HfI4 on clean Mo(110), coverage 0.89 × 10¹⁴ cm⁻², molecular state by rev-vdW-DF2 (remark: partly dissociated, with a bond stretched by over 18%) → shortest bond from adsorbate Hf to surface Mo 2.73 Å